{"formula": "rhombohedral AlLaO3", "case": "Co_Al defect, most favourable atomic arrangement for each defect charge", "xc": "r2SCAN", "remark": "rough, as the host's stress is far from linear; the supercell may bias an open shell's anisotropy; a doubtful electronic state; not checked against measurements", "biaxial strain coefficient of the formation energy ((001) plane, tensile strain positive) in charge state +1, Fermi energy at the valence-band maximum [meV/%]": 1, "∂E_form/∂ε for [100] uniaxial loading with free lateral relaxation, tensile strain positive, charge +1, Fermi energy at the VBM [meV/%]": 0}
{"formula": "baddeleyite (ZrO2)", "case": "(La_Zr–C_O) defect complex, most favourable atomic arrangement for each defect charge", "xc": "HSE06", "remark": "the supercell may bias an open shell's anisotropy; not checked against measurements", "strain derivative of the formation energy in charge state 0 under tensile biaxial strain in the (001) plane [meV/%]": -216, "strain derivative of the defect formation energy under uniaxial tension along [100], charge state 0 [meV/%]": -72}
{"formula": "ZrHfO4", "sg": "Pc", "case": "(V_O–Mg_Hf) defect complex, ordered phase of the alloy, minimum-energy defect configuration at each q", "xc": "r2SCAN", "remark": "the supercell may bias an open shell's anisotropy; not checked against measurements", "biaxial strain coefficient of the formation energy ((001) plane, tensile strain positive) in charge state -1, Fermi energy at the valence-band maximum [meV/%]": 31, "∂E_form/∂ε for [100] uniaxial loading with free lateral relaxation, tensile strain positive, charge -1, Fermi energy at the VBM [meV/%]": 43}
{"formula": "β-Ga2O3", "sg": "C2/m", "case": "(Fe_Ga–C_O) defect complex, most favourable atomic arrangement for each defect charge", "xc": "r2SCAN", "remark": "the supercell may bias an open shell's anisotropy; not checked against measurements", "biaxial strain coefficient of the formation energy ((001) plane, tensile strain positive) in charge state +1, Fermi energy at the valence-band maximum [meV/%]": -215, "∂E_form/∂ε for [100] uniaxial loading with free lateral relaxation, tensile strain positive, charge +1, Fermi energy at the VBM [meV/%]": -88}
{"formula": "rutile SnO2", "sg": "P42/mnm", "case": "Ca on Sn's site, in its lowest form at each charge", "xc": "HSE06", "remark": "the supercell may bias an open shell's anisotropy; not checked against measurements", "biaxial strain coefficient of the formation energy ((001) plane, tensile strain positive) in charge state -1, Fermi energy at the valence-band maximum [meV/%]": -195, "∂E_form/∂ε for [100] uniaxial loading with free lateral relaxation, tensile strain positive, charge -1, Fermi energy at the VBM [meV/%]": -41}
{"formula": "α-quartz SiO2", "sg": "P3221", "case": "As on Si's site next to a vacancy of Si, in its lowest form at each charge", "xc": "HSE06", "remark": "depends on the cell's size; the supercell may bias an open shell's anisotropy; not checked against measurements", "biaxial strain coefficient of the formation energy ((001) plane, tensile strain positive) in charge state +1, Fermi energy at the valence-band maximum [meV/%]": 14, "minimum ∂E_form/∂ε over orientations, uniaxial tension along [100] with lateral relaxation, charge state +1, Fermi level at E_v [meV/%]": -53, "max. dE_f/dε over orientations (uniaxial stress ∥ [100], tensile ε > 0, q = +1, E_F = E_VBM) [meV/%]": 74}
{"formula": "B1 MgO", "case": "(Sc_Mg–N_O) defect complex, most favourable atomic arrangement for each defect charge", "xc": "r2SCAN", "remark": "the supercell may bias an open shell's anisotropy; not checked against measurements", "biaxial strain coefficient of the defect formation energy ((001) plane, tensile positive), lowest value over all orientations, charge state +1, Fermi energy at the valence-band edge [meV/%]": -114, "upper bound over defect orientations of the formation energy change per unit tensile biaxial strain in the (001) plane, charge +1, Fermi level at VBM [meV/%]": -100, "minimum ∂E_form/∂ε over orientations, uniaxial tension along [110] with lateral relaxation, charge state +1, Fermi level at E_v [meV/%]": -82, "max. dE_f/dε over orientations (uniaxial stress ∥ [110], tensile ε > 0, q = +1, E_F = E_VBM) [meV/%]": -13}
{"formula": "alpha-Al2O3", "case": "(H_i–Ca_Al) defect complex, most favourable atomic arrangement for each defect charge", "xc": "HSE06", "remark": "the supercell may bias an open shell's anisotropy; not checked against measurements", "biaxial strain coefficient of the formation energy ((001) plane, tensile strain positive) in charge state +2, Fermi energy at the valence-band maximum [meV/%]": -221, "minimum ∂E_form/∂ε over orientations, uniaxial tension along [100] with lateral relaxation, charge state +2, Fermi level at E_v [meV/%]": -115, "max. dE_f/dε over orientations (uniaxial stress ∥ [100], tensile ε > 0, q = +2, E_F = E_VBM) [meV/%]": -17}
{"formula": "fluorite CaF2", "case": "(V_F–V_F) defect complex, most favourable atomic arrangement for each defect charge", "xc": "HSE06", "remark": "the supercell may bias an open shell's anisotropy; not checked against measurements", "biaxial strain coefficient of the defect formation energy ((001) plane, tensile positive), lowest value over all orientations, charge state +1, Fermi energy at the valence-band edge [meV/%]": -13, "upper bound over defect orientations of the formation energy change per unit tensile biaxial strain in the (001) plane, charge +1, Fermi level at VBM [meV/%]": -12, "minimum ∂E_form/∂ε over orientations, uniaxial tension along [110] with lateral relaxation, charge state +1, Fermi level at E_v [meV/%]": -7, "max. dE_f/dε over orientations (uniaxial stress ∥ [110], tensile ε > 0, q = +1, E_F = E_VBM) [meV/%]": 0}
{"formula": "zircon-type HfSiO4", "case": "(H_i–Si_Hf) defect complex, most favourable atomic arrangement for each defect charge", "xc": "DD-r2SCAN", "remark": "the supercell may bias an open shell's anisotropy; not checked against measurements", "biaxial strain coefficient of the formation energy ((001) plane, tensile strain positive) in charge state +2, Fermi energy at the valence-band maximum [meV/%]": 262, "minimum ∂E_form/∂ε over orientations, uniaxial tension along [100] with lateral relaxation, charge state +2, Fermi level at E_v [meV/%]": 50, "max. dE_f/dε over orientations (uniaxial stress ∥ [100], tensile ε > 0, q = +2, E_F = E_VBM) [meV/%]": 198}
{"formula": "Si2N2O", "sg": "Cmc2_1", "case": "(C_N–C_N) defect complex, most favourable atomic arrangement for each defect charge", "xc": "r2SCAN", "remark": "the supercell may bias an open shell's anisotropy; not checked against measurements", "strain derivative of the formation energy in charge state 0 under tensile biaxial strain in the (001) plane [meV/%]": -85, "strain derivative of the defect formation energy under uniaxial tension along [100], charge state 0 [meV/%]": -13}
{"formula": "cubic Y2O3", "case": "Fe_Y defect, most favourable atomic arrangement for each defect charge", "xc": "DD-r2SCAN", "remark": "the supercell may bias an open shell's anisotropy; not checked against measurements", "biaxial strain coefficient of the defect formation energy ((001) plane, tensile positive), lowest value over all orientations, charge state -1, Fermi energy at the valence-band edge [meV/%]": 39, "upper bound over defect orientations of the formation energy change per unit tensile biaxial strain in the (001) plane, charge -1, Fermi level at VBM [meV/%]": 57, "minimum ∂E_form/∂ε over orientations, uniaxial tension along [110] with lateral relaxation, charge state -1, Fermi level at E_v [meV/%]": 1, "max. dE_f/dε over orientations (uniaxial stress ∥ [110], tensile ε > 0, q = -1, E_F = E_VBM) [meV/%]": 34}
{"formula": "ZrSiO4", "sg": "I4_1/amd", "case": "(Y_Zr–La_Zr) defect complex, most favourable atomic arrangement for each defect charge", "xc": "HSE06", "remark": "the supercell may bias an open shell's anisotropy; not checked against measurements", "biaxial strain coefficient of the formation energy ((001) plane, tensile strain positive) in charge state +1, Fermi energy at the valence-band maximum [meV/%]": -424, "minimum ∂E_form/∂ε over orientations, uniaxial tension along [100] with lateral relaxation, charge state +1, Fermi level at E_v [meV/%]": -223, "max. dE_f/dε over orientations (uniaxial stress ∥ [100], tensile ε > 0, q = +1, E_F = E_VBM) [meV/%]": -182}
{"formula": "baddeleyite-type HfO2", "case": "(Ta_Hf–Sc_Hf) defect complex, most favourable atomic arrangement for each defect charge", "xc": "HSEsol", "remark": "the supercell may bias an open shell's anisotropy; not checked against measurements", "biaxial strain coefficient of the formation energy ((001) plane, tensile strain positive) in charge state +1, Fermi energy at the valence-band maximum [meV/%]": 76, "∂E_form/∂ε for [100] uniaxial loading with free lateral relaxation, tensile strain positive, charge +1, Fermi energy at the VBM [meV/%]": 38}
{"formula": "argutite (GeO2)", "case": "Cr_Ge defect, most favourable atomic arrangement for each defect charge", "xc": "HSE06", "remark": "the supercell may bias an open shell's anisotropy; not checked against measurements", "biaxial strain coefficient of the formation energy ((001) plane, tensile strain positive) in charge state +1, Fermi energy at the valence-band maximum [meV/%]": 5, "∂E_form/∂ε for [100] uniaxial loading with free lateral relaxation, tensile strain positive, charge +1, Fermi energy at the VBM [meV/%]": 1}